First-principles data

| crystal | space group | system | theory | result | observed |
|---|---|---|---|---|---|
| ordered CsZnAs₀.₅Sb₀.₅ | P6̄m2, hexagonal | - | PET-OMat-S (machine-learned potential) | Voigt–Reuss–Hill shear modulus 17.43 GPa; Young's modulus (Voigt–Reuss–Hill average) 42.19 GPa; C11 68.47 GPa; C12 14.79 GPa; C13 7.53 GPa; C33 35.33 GPa | - |
| Tl₂ZnSiTe₄ | I4̄2m, tetragonal | - | DFT (PBEsol) | Voigt–Reuss–Hill shear modulus 15.14 GPa; Young's modulus (Voigt–Reuss–Hill average) 38.62 GPa; C11 41.14 GPa; C12 20.47 GPa; C13 18.19 GPa; C33 66.75 GPa | - |
| chalcopyrite AgTlSe₂ | - | - | PET-MAD-S 1.6 (machine-learned potential) | Voigt–Reuss–Hill shear modulus 11.16 GPa; Young's modulus (Voigt–Reuss–Hill average) 31.03 GPa; C11 53.33 GPa; C12 43.10 GPa; C13 43.32 GPa; C33 55.51 GPa | - |
| thallium indium bismuth sulfide (TlInBi₂S₄) | R3̄m, rhombohedral | superlattice period 1 + 1 | DFT (PBEsol) | Voigt–Reuss–Hill shear modulus 24.28 GPa; Young's modulus (Voigt–Reuss–Hill average) 61.98 GPa; C11 86.43 GPa; C12 26.49 GPa; C13 34.61 GPa; C33 56.86 GPa | - |
| Na2HfZr3N6 | Cm | - | DFT (PBEsol) | Voigt–Reuss–Hill shear modulus 88.17 GPa; Young's modulus (Voigt–Reuss–Hill average) 218.4 GPa; maximum phonon frequency at Γ (simulation cell) 659.2 1/cm; mixing enthalpy with respect to P3̄m1 NaHf₂N₃ and P3̄m1 NaZr₂N₃ 0.542 meV per atom; Poisson's ratio (Voigt–Reuss–Hill average) 0.239; longitudinal wave velocity of the polycrystalline aggregate 6.352 km/s | - |
| ordered Cd₀.₅Zn₀.₅GeSb₂ | I4̄, tetragonal | - | PET-OMat-S (machine-learned potential) | Voigt–Reuss–Hill shear modulus 16.27 GPa; Young's modulus (Voigt–Reuss–Hill average) 43.15 GPa; C11 52.58 GPa; C12 33.99 GPa; C13 35.36 GPa; C33 58.69 GPa | - |
| lead molybdenum selenide (PbMoSe₄) | I4₁/a, tetragonal | - | DFT (PBEsol) | Voigt–Reuss–Hill shear modulus 8.25 GPa; Young's modulus (Voigt–Reuss–Hill average) 23.07 GPa; C11 59.93 GPa; C12 35.26 GPa; C13 30.75 GPa; C33 38.39 GPa | - |
| silver indium telluride (AgInTe₂) | P4̄m2, tetragonal | - | PET-OMAD-S (machine-learned potential) | Voigt–Reuss–Hill shear modulus 14.72 GPa; Young's modulus (Voigt–Reuss–Hill average) 39.35 GPa; C11 64.61 GPa; C12 21.72 GPa; C13 34.01 GPa; C33 52.98 GPa | - |
| calcium sulfide (CaS₂) | Immm, orthorhombic | - | DFT (PBEsol) | Voigt–Reuss–Hill shear modulus 12.80 GPa; Young's modulus (Voigt–Reuss–Hill average) 35.37 GPa; Poisson's ratio (Voigt–Reuss–Hill average) 0.381; longitudinal wave velocity of the polycrystalline aggregate 5.113 km/s; transverse sound velocity v_t of the polycrystalline aggregate 2.238 km/s; Debye temperature from elastic wave velocities 266.3 K | - |
| Ba-Rh-Ir-Sn compound BaRhIrSn₂ | I4̄m2, tetragonal | - | PET-OMat-S (machine-learned potential) | Voigt–Reuss–Hill shear modulus 28.27 GPa; Young's modulus (Voigt–Reuss–Hill average) 72.95 GPa; C11 106.8 GPa; C12 39.08 GPa; C13 43.63 GPa; C33 66.84 GPa | - |
| MgAl2Se4 | P-42m | - | PET-OMAD-S (machine-learned potential) | Voigt–Reuss–Hill shear modulus 19.39 GPa; Young's modulus (Voigt–Reuss–Hill average) 50.17 GPa; C11 61.70 GPa; C12 44.23 GPa; C13 26.45 GPa; C33 53.21 GPa | - |
| Ba2AlTaO6 | Fm-3m | - | SevenNet-l3i5 (machine-learned potential) | Voigt–Reuss–Hill shear modulus 89.89 GPa; Young's modulus (Voigt–Reuss–Hill average) 227.9 GPa; C11 239.3 GPa; C12 125.8 GPa; C44 122.4 GPa; Poisson's ratio (Voigt–Reuss–Hill average) 0.268 | - |
| MgLi₂SnSSe₃ | Cm, monoclinic | - | PET-OMat-S (machine-learned potential) | Voigt–Reuss–Hill shear modulus 14.69 GPa; Young's modulus (Voigt–Reuss–Hill average) 38.45 GPa; Poisson's ratio (Voigt–Reuss–Hill average) 0.309; longitudinal wave velocity of the polycrystalline aggregate 3.894 km/s; transverse sound velocity v_t of the polycrystalline aggregate 2.047 km/s; Debye temperature from elastic wave velocities 232.4 K | - |
| Pb₅GeTe₆ | C2/m, monoclinic | - | DFT (PBEsol) | Voigt–Reuss–Hill shear modulus 28.65 GPa; Young's modulus (Voigt–Reuss–Hill average) 71.07 GPa; Poisson's ratio (Voigt–Reuss–Hill average) 0.240; longitudinal wave velocity of the polycrystalline aggregate 3.221 km/s; transverse sound velocity v_t of the polycrystalline aggregate 1.883 km/s | - |
| Hf₂N₂Se | Immm, orthorhombic | - | DFT (PBEsol) | Voigt–Reuss–Hill shear modulus 63.25 GPa; Young's modulus (Voigt–Reuss–Hill average) 164.4 GPa; Poisson's ratio (Voigt–Reuss–Hill average) 0.300; longitudinal wave velocity of the polycrystalline aggregate 4.955 km/s; transverse sound velocity v_t of the polycrystalline aggregate 2.649 km/s | - |
| YNi3Zn2 | Cmmm | - | PET-OMat-S (machine-learned potential) | Voigt–Reuss–Hill shear modulus 58.75 GPa; Young's modulus (Voigt–Reuss–Hill average) 151.9 GPa; Poisson's ratio (Voigt–Reuss–Hill average) 0.292; longitudinal wave velocity of the polycrystalline aggregate 5.180 km/s; transverse sound velocity v_t of the polycrystalline aggregate 2.805 km/s; Debye temperature from elastic wave velocities 380.7 K | - |
| Sr₂TiGeO₆ | Fm3̄m, cubic | - | MACE-MPA-0 (machine-learned potential) | Voigt–Reuss–Hill shear modulus 111.4 GPa; Young's modulus (Voigt–Reuss–Hill average) 273.5 GPa; Poisson's ratio (Voigt–Reuss–Hill average) 0.228; longitudinal wave velocity of the polycrystalline aggregate 7.559 km/s; transverse sound velocity v_t of the polycrystalline aggregate 4.487 km/s; Debye temperature from elastic wave velocities 650.5 K | - |
| calcium yttrium copper silicide (CaYCuSi) | F4̄3m, cubic | - | PET-OMat-S (machine-learned potential) | Voigt–Reuss–Hill shear modulus 34.31 GPa; Young's modulus (Voigt–Reuss–Hill average) 86.06 GPa; C11 94.60 GPa; C12 40.26 GPa; C44 40.10 GPa; Poisson's ratio (Voigt–Reuss–Hill average) 0.254 | - |
| iridium platinum silicide (IrPtSi) | F4̄3m, cubic | - | PET-OMAD-S (machine-learned potential) | Voigt–Reuss–Hill shear modulus 87.55 GPa; Young's modulus (Voigt–Reuss–Hill average) 234.5 GPa; C11 444.2 GPa; C12 142.7 GPa; C44 59.87 GPa; Poisson's ratio (Voigt–Reuss–Hill average) 0.339 | - |
| Ta2ZnC | R-3m | - | PET-MAD-S 1.6 (machine-learned potential) | Voigt–Reuss–Hill shear modulus 89.58 GPa; Young's modulus (Voigt–Reuss–Hill average) 228.8 GPa; C11 333.8 GPa; C12 103.8 GPa; C13 111.5 GPa; C33 235.7 GPa | - |
| Ca₂SiO₄ | P2₁/m, monoclinic | - | MACE-MPA-0 (machine-learned potential) | Voigt–Reuss–Hill shear modulus 38.65 GPa; Young's modulus (Voigt–Reuss–Hill average) 102.4 GPa; ΔE (vs. Pnma phase) 37.48 meV per atom; Poisson's ratio (Voigt–Reuss–Hill average) 0.325; longitudinal wave velocity of the polycrystalline aggregate 7.024 km/s; transverse sound velocity v_t of the polycrystalline aggregate 3.575 km/s | Ca2SiO4 (phase not stated): Young's modulus 140 GPa |
| magnesium lutetium oxide (MgLu₃O) | Pm3̄m, cubic | - | DFT (PBEsol) | Voigt–Reuss–Hill shear modulus 56.55 GPa; Young's modulus (Voigt–Reuss–Hill average) 137.9 GPa; C11 149.9 GPa; C12 48.06 GPa; C44 60.67 GPa; Poisson's ratio (Voigt–Reuss–Hill average) 0.220 | - |
| RbTaSI3Cl | P1 | - | DFT (PBEsol) | Voigt–Reuss–Hill shear modulus 6.09 GPa; Young's modulus (Voigt–Reuss–Hill average) 14.83 GPa; maximum phonon frequency at Γ (simulation cell) 438.1 1/cm; Poisson's ratio (Voigt–Reuss–Hill average) 0.216; longitudinal wave velocity of the polycrystalline aggregate 1.879 km/s; transverse sound velocity v_t of the polycrystalline aggregate 1.131 km/s | - |
| CaYAgS3 | C2/m | - | DFT (PBEsol) | Voigt–Reuss–Hill shear modulus 30.65 GPa; Young's modulus (Voigt–Reuss–Hill average) 79.87 GPa; Poisson's ratio (Voigt–Reuss–Hill average) 0.303; longitudinal wave velocity of the polycrystalline aggregate 4.996 km/s; transverse sound velocity v_t of the polycrystalline aggregate 2.656 km/s | - |
| Ba-Sr-Na compound Ba₂SrNa | P4mm, tetragonal | - | PET-MAD-S 1.6 (machine-learned potential) | Voigt–Reuss–Hill shear modulus 6.19 GPa; Young's modulus (Voigt–Reuss–Hill average) 14.90 GPa; C11 16.49 GPa; C12 2.73 GPa; C13 6.10 GPa; C33 12.53 GPa | - |
| Na2AgI3 | Immm | - | DFT (PBEsol) | Voigt–Reuss–Hill shear modulus 9.86 GPa; Young's modulus (Voigt–Reuss–Hill average) 25.94 GPa; Poisson's ratio (Voigt–Reuss–Hill average) 0.315; longitudinal wave velocity of the polycrystalline aggregate 2.745 km/s; transverse sound velocity v_t of the polycrystalline aggregate 1.426 km/s | - |
| calcium aluminum gallium oxide (CaAl₂Ga₂O₇) | P1̄, triclinic | - | SevenNet-0 (machine-learned potential) | Voigt–Reuss–Hill shear modulus 39.14 GPa; Young's modulus (Voigt–Reuss–Hill average) 104.4 GPa; maximum phonon frequency at Γ (simulation cell) 831.2 1/cm; mixing enthalpy with respect to C2/c CaGa₄O₇ and C2/c CaAl₄O₇ -0.957 meV per atom; Poisson's ratio (Voigt–Reuss–Hill average) 0.334; longitudinal wave velocity of the polycrystalline aggregate 6.637 km/s | - |
| Sc-Cu-Ga compound ScCu₄Ga | F4̄3m, cubic | - | DFT (PBEsol) | Voigt–Reuss–Hill shear modulus 63.09 GPa; Young's modulus (Voigt–Reuss–Hill average) 163.8 GPa; C11 197.3 GPa; C12 104.1 GPa; C44 77.25 GPa; Poisson's ratio (Voigt–Reuss–Hill average) 0.298 | - |
| rubidium cobalt selenide (RbCoSe₂) | I4̄m2, tetragonal | - | PET-OMat-S (machine-learned potential) | Voigt–Reuss–Hill shear modulus 17.34 GPa; Young's modulus (Voigt–Reuss–Hill average) 45.08 GPa; C11 71.52 GPa; C12 19.51 GPa; C13 30.66 GPa; C33 41.18 GPa | - |
| In2Al5P4As3 | R3m | - | MACE-MPA-0 (machine-learned potential) | Voigt–Reuss–Hill shear modulus 34.37 GPa; Young's modulus (Voigt–Reuss–Hill average) 90.21 GPa; C11 135.7 GPa; C12 57.25 GPa; C13 47.00 GPa; C33 146.6 GPa | - |
| ordered Hg₀.₂₅Zn₀.₇₅S₀.₂₅Te₀.₇₅ | P3m1, trigonal | - | Stillinger-Weber (force field) | Voigt–Reuss–Hill shear modulus 22.00 GPa; Young's modulus (Voigt–Reuss–Hill average) 59.18 GPa; C11 95.03 GPa; C12 52.06 GPa; C13 45.01 GPa; C33 97.51 GPa | - |
| Si₃Ge₂Sn | I4̄m2, tetragonal | - | vdW-DF3-opt2 | Voigt–Reuss–Hill shear modulus 46.43 GPa; Young's modulus (Voigt–Reuss–Hill average) 114.1 GPa; C11 140.7 GPa; C12 23.01 GPa; C13 46.52 GPa | - |